The recoil ejection of Mo from the surface of adsorbate-free Mo(100) (outward kick perpendicular to the surface on the top-layer Mo that is the highest atom, 9 Mo-Mo surface bonds, 0.79 nm² supercell at 0 K) was studied in r2SCAN, where its average Mo-Mo bond length to the surface before the kick equals 2.92 Å, its QTAIM charge of the kicked Mo atom prior to the kick equals -0.09 e and its avg. Bader charge (bonded Mo neighbors, pre-kick) equals -0.02 e.